Computed values

BaLiP (No. 189) by PBEsol → formation enthalpy -0.9 eV per atom
GaSc3O6 (No. 146) by r2SCAN (remark: doubtful: it includes the strain energy of another functional's geometry) → formation enthalpy -3.4 eV per atom